HSE06 hybrid DFT gives a Si atom (bonded to 3 Si at 2.36 to 2.39 Å and 1 Ge at 2.48 Å; 3.7 Å from the defect's centre; 7.4 Å into the Si0.75Ge0.25 from the Si0.75Ge0.25/SiO2 interface at the channel's upper face) at a Si vacancy (charge -1; spin moment 1 μB; 7.3 Å into the Si0.75Ge0.25 from the Si0.75Ge0.25/SiO2 interface at the channel's upper face) in a stack of HfO2/SiO2 on Si0.75Ge0.25(001) strained to Si (remark: one small model of the interface; the alloy is an ordered stand-in) a ground-state intrinsic atomic orbital charge q$_{IAO}$ of Si of 0.01 e.

harmonic transition-state theory on r2SCAN+rVV10//rev-vdW-DF2 predicts that the reaction Si2H6* → 2 SiH3* on Ni-terminated δ-Ni2Si(100) (axes b < a < c) precovered with 2.9 PF3 per nm² (1.05 nm² cell) (remark: the same calculation in rev-vdW-DF2 missed its lab check on clean surfaces' barriers; the layer rearranges into a higher form than its reference, and a lower one may exist; the barrier may be too high, as the path starts above the reactants' lowest state; the saddle has no imaginary mode on a rigid slab; the barrier may be too low, as DFT didn't follow the whole path; an earlier saddle may be higher) has a log10 of the backward rate constant in site⁻¹ s⁻¹ at 300 °C and unit coverages of -0.7.